DFT results

Within r2SCAN-D4//ωB97X-D3(BJ), gaseous CuBr (name: copper monobromide) (remark: not checked against measurements) is found to have a VEA of 1.56 eV, an EA (adiabatic) of 1.58 eV and a VDE of the anion of 1.75 eV. Within ωB97M-V//ωB97X-D3(BJ), gaseous SiCl2I2 (name: dichlorodiiodosilane) (remark: not checked against measurements) is found to have a VEA of 0.22 eV, an EA (adiabatic) of 1.53 eV and a VDE of the anion of 2.76 eV.